With DFT-r2SCAN, we obtain for FeV2Si2 in P4/mbm a unit-cell parameter a of 6.121 Å, a lattice parameter c of 3.374 Å, a density ρ of 5.619 g/cm3 and an average distance from each atom to its closest neighbor of 2.366 Å. Calculations on GaTaO4 in P1 with revPBE0 yield a computed smallest direct gap of 5.350 eV. With SevenNet-0 (machine-learned potential), we obtain for V4N in Pm-3m a G_Hill of 60.23 GPa, a modulus of elasticity (Hill average) of 170.1 GPa, an elastic stiffness c11 of 433.6 GPa, an elastic stiffness c12 of 267.4 GPa, an elastic stiffness c44 of 48.45 GPa and a Poisson's ratio (Hill) of 0.412. Calculations on Ac2HfN2S2 in I4/mmm with revPBE0 yield a computed smallest direct gap of 2.806 eV and a median energy of optical excitations of 7.887 eV. With DFT (LDA), we obtain for Cu3Li in Pm-3m a mean density of states in a window of roughly ±0.2 eV centred on EF of 0.301 states/eV per atom, a G_Hill of 46.48 GPa, a modulus of elasticity (Hill average) of 125.3 GPa, an elastic stiffness c11 of 158.6 GPa, an elastic stiffness c12 of 126.7 GPa and an elastic stiffness c44 of 91.58 GPa. With rVV10, we obtain for C14H14N4S6 in P-1 a mean atomic volume of 11 Å^3/atom. Calculations on Ag4Pb in C2/m with DFT-r2SCAN (remark: doubtful: the cells may differ in a second way, such as a distortion that only some of them made, so their differences needn't come from the stated change) yield a mean atomic volume of 20 Å^3/atom. With r²SCAN+rVV10, we obtain for HfZr2N in Cmmm (remark: doubtful: it includes the strain energy of another functional's geometry) a formation energy per atom of -1.1 eV per atom. Calculations on Na3Ag3As2 in R-3m (uniaxially strained by +3.6% along [1-100], zero transverse strain) with DFT-PBEsol yield a strain energy Es of 4.972 meV per atom and an axial stress under uniaxial loading (tensile positive) of 1.948 GPa. Calculations on Ag2SiTe3 in Cm (+4.5% shear strain between [100] and [010]) with DFT-r2SCAN yield an average distance from each atom to its closest neighbor of 2.597 Å, a distance from tellurium to the closest atom in its first coordination shell of 2.475 Å and a longest Te bond length in the first coordination shell of 2.998 Å. With PET-OMat-S+D3(BJ) (machine-learned potential), we obtain for In2Ga5P7 in R3m a G_Hill of 41.62 GPa, a modulus of elasticity (Hill average) of 105.5 GPa, an elastic stiffness c11 of 136.5 GPa, an elastic stiffness c12 of 46.30 GPa, an elastic stiffness c13 of 39.33 GPa and an elastic stiffness c33 of 156.1 GPa. With PET-OMAD-S (machine-learned potential), we obtain for pyrochlore Lu2Pt2O7 a mean atomic volume of 12 Å^3/atom. With DFT-HSE06, we obtain for FeSbTe in P21/c (+1.5% uniaxial strain along [100]) a longest Fe bond length in the first coordination shell of 2.619 Å and an average strain perpendicular to the loading direction of -0.282 %. Calculations on MgCdY6Sn4 in P4/mmm with DFT-PBEsol yield a formation energy per atom of -0.6 eV per atom. With DFT-r2SCAN, we obtain for BaBe2ZnB2O6F2 in P-3 a mean atomic volume of 10 Å^3/atom. Calculations on Lu6MoO12 in R-3 (in the Sc6MoO12 lattice) with DFT-HSE06 yield a computed smallest direct gap of 3.470 eV, a G_Hill of 93.08 GPa, a modulus of elasticity (Hill average) of 250.6 GPa, an elastic stiffness c11 of 403.7 GPa, an elastic stiffness c12 of 248.4 GPa and an elastic stiffness c13 of 179.4 GPa. With DFT-PBEsol, we obtain for YCrRh6 in P4/mmm a mean density of states in a window of roughly ±0.2 eV centred on EF of 0.860 states/eV per atom, a G_Hill of 117.3 GPa, a modulus of elasticity (Hill average) of 299.3 GPa, an elastic stiffness c11 of 349.4 GPa, an elastic stiffness c12 of 174.2 GPa and an elastic stiffness c13 of 158.4 GPa. With DFT-r2SCAN, we obtain for HfTiAs in P-62m (in the HfTiP lattice) a mean density of states in a window of roughly ±0.2 eV centred on EF of 0.832 states/eV per atom. Calculations on FePt4Zn in P4/mmm with DFT (LDA) yield a net spin moment of 0.6 Bohr magnetons per atom. Calculations on La3RhCd3Sn2 in P-62m with PET-MAD-S 1.6 (machine-learned potential) yield a G_Hill of 27.39 GPa, a modulus of elasticity (Hill average) of 70.75 GPa, an elastic stiffness c11 of 86.77 GPa, an elastic stiffness c12 of 36.68 GPa, an elastic stiffness c13 of 44.49 GPa and an elastic stiffness c33 of 84.54 GPa. With DFT-PBEsol, we obtain for FeZn13 in C2/m (+2.4% biaxial strain in the (001) plane, other dimensions held) (remark: doubtful) a strain energy Es of 11.20 meV per atom. Calculations on Ag4CuAl5 in P4/mmm with DFT-PBEsol yield a mean density of states in a window of roughly ±0.2 eV centred on EF of 0.371 states/eV per atom. Calculations on NbV2Se4Te2 in P3m1 (in the NbMo2Se4Te2 lattice) with TM yield a mean density of states in a window of roughly ±0.2 eV centred on EF of 0.541 states/eV per atom, a spin polarization near EF of -20.21 % and a highest spin moment of any atom of 0.971 μB. Calculations on Au2CoSn in F-43m with rev-vdW-DF2 yield a net spin moment of 0.3 Bohr magnetons per atom.